{"formula": "Li2TaSe2", "sg": "P-4m2", "xc": "SevenNet-0 (machine-learned potential)", "average volume per atom [Å^3/atom]": 20.6}
{"formula": "B20 ruthenium monosilicide", "case": "ε_[001] = -0.75%, uniaxial", "xc": "PBE", "average volume per atom [Å^3/atom]": 13.3}
{"formula": "CdZnSeTe", "sg": "R3m", "case": "ε_[1-100] = +1.5%, uniaxial", "xc": "Stillinger-Weber (force field)", "average volume per atom [Å^3/atom]": 28.3}
{"formula": "Zn2SSe", "sg": "Pmn21", "case": "biaxial ε_∥ = -0.8%, (010) plane", "xc": "vdW-DF-cx", "average volume per atom [Å^3/atom]": 21.5}
{"formula": "SrBaF4", "sg": "P4/mmm", "xc": "WC", "average volume per atom [Å^3/atom]": 17.7}
{"formula": "Si3GeO8", "sg": "Pmmm", "case": "ε_[100] = +1%, uniaxial", "xc": "rigid-ion Morse (force field)", "average volume per atom [Å^3/atom]": 8.6}
{"formula": "Zr5SiSn3", "sg": "P63/mcm", "xc": "r²SCAN", "average volume per atom [Å^3/atom]": 21.3}
{"formula": "RuAl2", "sg": "I4/mmm", "xc": "r²SCAN", "average volume per atom [Å^3/atom]": 13.8}